Computed values

Calculations on Ba2TlReO6 (space group Fm-3m) with DFT (LDA) (remark: doubtful: the gap is so narrow that the bands may be inverted) yield a m_e* of 1.32 m0.
With DFT-PBE, we obtain for Mn₂STe (space group P2₁/m) a magnetic moment of 0.00 μ_B/atom.
Calculations on WMo₃S₈ (tungsten molybdenum sulfide) (space group Pmm2) (biaxially strained by -1.2% in the (010) plane) with PBE+D3(BJ) (remark: doubtful) yield a m_e* of 0.66 m0.
With DFT-PBE, we obtain for ZrTi₃O₈ (zirconium titanium oxide) (space group C222) (biaxially strained by +1.5% in the (010) plane) an E_strain of 4.381 meV atom⁻¹ and a direction-averaged in-plane stress σ_ip (positive for tension) of 3.795 GPa.